* Q³ α-cristobalite SiO₂(101) surface (4.9 SiOH nm⁻²), band of the symmetric Si-C stretch of CH3 bonded to Si (mixed with the symmetric Si-O stretch of O bonded to two Si; one mode per cell) at the reacting site before the step O-SiMe3* + AlMe2(OiPr) → O-AlMe(OiPr)* + SiMe4 (earlier: SiMe3(NMe2) binds at O-H and loses NMe2 as HNMe2), lateral cell size 1.6 nm²: DFT-PBEsol bond length averaged over the stretching bonds 1.864 Å